Simulation summary

Task: estimate the PBE+D3(BJ) result for ordered GaSe0.5S0.5 in P-6m2, hexagonal.
Answer: formation energy from the elements -0.64 eV per atom

Task: estimate the PBEsol result for Ba2HfNbO6 in P4/mmm, tetragonal.
Answer: formation energy from the elements -3.17 eV per atom

Task: estimate the PBEsol result for Pb2ZrNbO6 in P4/mmm, tetragonal.
Answer: formation energy from the elements -2.26 eV per atom

Q: What does PBE give for ordered Hf0.5Zr0.5H2 in Fd-3m, cubic (remark: doubtful: it includes the strain energy of another functional's geometry)?
A: The formation energy from the elements is -0.53 eV per atom.

Task: estimate the PBE result for Sc3Ga2AlN6 in Cm, monoclinic (remark: doubtful: it includes the strain energy of another functional's geometry).
Answer: formation energy from the elements -1.28 eV per atom

Q: What does PBE give for tetragonal CsReO4 in I41/amd?
A: The formation energy from the elements is -1.88 eV per atom.
Measurements on CsReO4 (Pnma) find a formation enthalpy of -1076 kJ/mol (298 K).

Q: What does rev-vdW-DF2 give for AlB3N3P in Imm2, orthorhombic?
A: The formation energy from the elements is -0.84 eV per atom.

Q: What does LDA give for Ga2AlAs3 in Imm2, orthorhombic (remark: doubtful: it includes the strain energy of another functional's geometry)?
A: The formation energy from the elements is -0.35 eV per atom.

Q: What does LDA give for PbZn3SeSTe2 in Cm, monoclinic?
A: The formation energy from the elements is -0.36 eV per atom.

Q: What does SCAN give for Ge2Sb2Se2Te3 in Cm, monoclinic (remark: doubtful: it includes the strain energy of another functional's geometry)?
A: The formation energy from the elements is -0.08 eV per atom.

Q: What does PET-OMat-S (machine-learned potential) give for Lu3Sc5Te in P-62m, hexagonal?
A: The formation energy from the elements is -0.27 eV per atom.

Q: What does WC give for ordered Sn0.5Ge0.25Si0.25 in Pm, monoclinic?
A: The formation energy from the elements is 0.10 eV per atom.

Task: estimate the PBE+U result for K14Co2O9 in P-3.
Answer: formation energy from the elements -1.29 eV per atom

Task: estimate the PBE result for Ga3Al2NAs4 in R3m, rhombohedral.
Answer: formation energy from the elements -0.23 eV per atom

Task: estimate the PBE result for V4CoAs in P4/mcc, tetragonal.
Answer: formation energy from the elements -0.17 eV per atom

Task: estimate the PBE+U result for CuMnZr2F11 in C2/m, monoclinic.
Answer: formation energy from the elements -3.50 eV per atom

Q: What does PET-OMat-S (machine-learned potential) give for Sc3AlGe in Pm-3m, cubic?
A: The formation energy from the elements is -0.14 eV per atom.

Task: estimate the PBEsol result for LaCu in Pm-3m, cubic.
Answer: formation energy from the elements -0.07 eV per atom

Task: estimate the MS2 result for Sr2ZrRuO6 in I4/m, tetragonal (remark: doubtful: it includes the strain energy of another functional's geometry).
Answer: formation energy from the elements -2.75 eV per atom

Q: What does MACE-MPA-0 (machine-learned potential) give for AlNbC2 in R-3m, rhombohedral?
A: The formation energy from the elements is -0.02 eV per atom.

Task: estimate the SevenNet-0 (machine-learned potential) result for LiInSn2O6 in R3.
Answer: formation energy from the elements -1.72 eV per atom

Task: estimate the r²SCAN result for ScPb2BiO6 in Amm2, orthorhombic.
Answer: formation energy from the elements -1.78 eV per atom

Task: estimate the PET-OMat-S (machine-learned potential) result for NbTiSi4 in F222.
Answer: formation energy from the elements -0.55 eV per atom

Task: estimate the r²SCAN result for Sn2WMoSe8 in Imm2, orthorhombic (remark: doubtful: it includes the strain energy of another functional's geometry).
Answer: formation energy from the elements -0.29 eV per atom